Computed values

B3LYP-D4/C-PCM with 12 explicit outer waters run on aqueous [Hg(HSO4)(H2O)5]⁺ ion, octahedral, singlet, ligand bound by 1 sulfuryl O, protonated at sulfuryl O; ligand, in any protonation state: sulfate finished: mean d(Hg–Osulfuryl) = 2.593 Å, ⟨r(Hg–OH2)⟩ = 2.395 Å, number of hydrogen bonds donated to outer-sphere water molecules = 9, total number of HBs accepted from the outer solvating waters = 5